Computed values

We ran r²SCAN on WO3 in P21/c and found that its formation energy is -2.3 eV per atom. Experimentally, WO3 (monoclinic, P21/c) has a formation enthalpy of -842.7 kJ/mol (298 K).

When PbPd3O4 in Imma, #74 is calculated with HSEsol, the formation energy is -0.7 eV per atom.